1. rock-salt SrTe, interstitial Te: r2SCAN+rVV10 with HSE06 band edges trap level Et − Ev (+/0) 0.32 eV, trap depth Ec − Et (+/0) 2.12 eV
2. o-HfO2 (space group Pca21, no. 29), H–vacancy complex (H_i–Vac_Hf): HSE06 (remark: the host may rearrange around v_Hf–H_i(+2); a lower state of v_Hf–H_i(+2) may be missing; the host may rearrange around v_Hf–H_i(+1)) trap level Et − Ev (2+/+) 0.58 eV, trap depth Ec − Et (2+/+) 5.51 eV
3. wurtzite CdSe, interstitial Cd: HSE06 (remark: further charges may be stable) trap level Et − Ev (2+/+) 1.44 eV, trap depth Ec − Et (2+/+) 0.14 eV
4. α-quartz SiO2 (space group P3221, no. 154), F–Hf complex (F_i–Hf_Si): PBE0 (remark: Hf_Si–F_i(+1) can rearrange into a lower defect; the host may rearrange around Hf_Si–F_i(0); Hf_Si–F_i can rearrange into a lower defect; the host may rearrange around Hf_Si–F_i(+1)) trap level Et − Ev (+/0) 1.19 eV
5. chalcopyrite InCuTe2, In-site Mg: HSE06 trap level Et − Ev (0/-) 0.04 eV, trap depth Ec − Et (0/-) 0.98 eV
6. bismuth copper oxide (BiCuO2) (space group P21/m, no. 11), Cu-site Mg: r2SCAN+rVV10 with HSE06 band edges trap level Et − Ev (+/0) 1.82 eV, trap depth Ec − Et (+/0) 0.01 eV
7. Cu2MoS4 (space group P-42m), N on S's site: r2SCAN+rVV10 with HSE06 band edges trap level Et − Ev (0/-) 0.90 eV, trap depth Ec − Et (0/-) 0.93 eV
8. monoclinic ZrO2 (space group P21/c), interstitial Co: r2SCAN with HSE06 band edges trap level Et − Ev (4+/3+) 0.30 eV, trap depth Ec − Et (4+/3+) 4.91 eV, trap level Et − Ev (3+/2+) 1.36 eV, trap depth Ec − Et (3+/2+) 3.84 eV, trap level Et − Ev (2+/+) 3.06 eV, trap depth Ec − Et (2+/+) 2.15 eV
9. andalusite (Al2SiO5), Al-site Mn, site multiplicity 4, Wyckoff letter e, coordinates 0 0 0.24: HSE06 (remark: further charges may be stable) trap level Et − Ev (+/0) 1.40 eV, trap depth Ec − Et (+/0) 5.43 eV, trap level Et − Ev (0/-) 4.07 eV, trap depth Ec − Et (0/-) 2.75 eV
10. ThBa3Se5S2 (space group Imm2, no. 44), Th vacancy defect: r2SCAN+rVV10 with HSE06 band edges (remark: further charges may be stable) trap level Et − Ev (2+/+) 0.34 eV, trap depth Ec − Et (2+/+) 2.14 eV, trap level Et − Ev (+/0) 0.71 eV, trap depth Ec − Et (+/0) 1.77 eV, trap level Et − Ev (0/-) 0.93 eV, trap depth Ec − Et (0/-) 1.56 eV
11. Ca4SiN4 (space group P21/c), C on N's site, site 4e at 0.4 0.53 0.6: r2SCAN with HSE06 band edges (remark: further charges may be stable) trap level Et − Ev (3+/2+) 0.12 eV, trap depth Ec − Et (3+/2+) 2.35 eV, trap level Et − Ev (2+/0) 0.66 eV, trap depth Ec − Et (2+/0) 1.80 eV, trap level Et − Ev (0/-) 1.70 eV, trap depth Ec − Et (0/-) 0.76 eV
12. monoclinic Ga2O3, S–Mg complex (S_O–Mg_Ga): PBE0 (remark: Mg_Ga–S_O(+5) has rearranged away from the named sites; Mg_Ga–S_O(+5) may not be converged) trap level Et − Ev (5+/3+) 1.73 eV
13. Ba3(AsO4)2 (space group R-3m), La on Ba's site, site 3a at 0 0 0: r2SCAN with HSE06 band edges trap level Et − Ev (+/-) 4.41 eV, trap depth Ec − Et (+/-) 1.87 eV
14. Cu4KAsS4 (space group P21, no. 4), antisite Cu on the K sublattice: HSE06 trap level Et − Ev (0/2-) 1.80 eV, trap depth Ec − Et (0/2-) 0.44 eV
15. BaAs2O6 (space group C2/c, no. 15), As-site Si, site multiplicity 4, Wyckoff letter e, coordinates 0 0.53 0.25: r2SCAN with HSE06 band edges (remark: further charges may be stable) trap level Et − Ev (0/-) 1.47 eV, trap depth Ec − Et (0/-) 3.53 eV
16. NaCa2IO6 (space group P21/c), O vacancy, site 4e at 0.18 0.17 0.45: HSE06 (remark: further charges may be stable) trap level Et − Ev (2+/+) 1.98 eV, trap depth Ec − Et (2+/+) 2.91 eV, trap level Et − Ev (+/0) 2.14 eV, trap depth Ec − Et (+/0) 2.75 eV